crystal  case  method  remark  ¹⁷O quadrupolar coupling constant C_Q [MHz]
amorphous InGaZnO4 (cooled at 3 K/ps)  O atom (bonded to 2 In and 2 Ga; 2.80 Å from the defect) at interstitial H (charge +1; as a hydroxyl; nearest metals Zn at 2.4 Å, In at 2.6 Å, In at 2.7 Å, In at 2.8 Å and In at 2.8 Å)  HSE06 on r²SCAN geometries  such values missed their lab check; a learned potential made the glass  -1.54